{"formula": "Au4CuIn4", "sg": "I-42m, tetragonal", "xc": "DFT (r2SCAN)", "remark": "doubtful: this method may have relaxed the cell to another structure than the given one", "ΔEf [eV/atom]": -0.2}
{"formula": "CaZnBiSb", "sg": "I4/mmm, tetragonal", "case": "(100)-plane biaxial strain: -0.5%", "xc": "DFT (r2SCAN)", "volume per atom [Å³/atom]": 27}
{"formula": "ZrOsCoGa", "sg": "F-43m, cubic", "xc": "SCAN", "mean density of states in a window of roughly ±0.2 eV centred on EF [states/eV per atom]": 0.162, "average Fermi velocity [10⁵ m/s]": 1.892}
{"formula": "RuCu3Al8", "sg": "C222", "case": "+2.4% biaxial strain in the (010) plane", "xc": "DFT (PBEsol)", "mean density of states in a window of roughly ±0.4 eV centred on EF [states/eV per atom]": 0.413, "average in-plane stress (tensile positive) [GPa]": 3.264}